Simulation summary

crystal & space group & theory & spin-splitting energy ΔE (VB) [meV] & valence-band spin-splitting constant [eV Å] & CB spin splitting [meV] & k-linear conduction-band spin-splitting coefficient [eV Å] \\
\hline
As1 F5 Zn1 & C2/c, No. 15 & r2SCAN with spin–orbit coupling & 0.00 & 0.00 & 0.00 & 0.00 \\
Au1 H2 Rb1 & I4/mcm, No. 140 & r2SCAN with spin–orbit coupling & 0.00 & 0.00 & 0.00 & 0.00 \\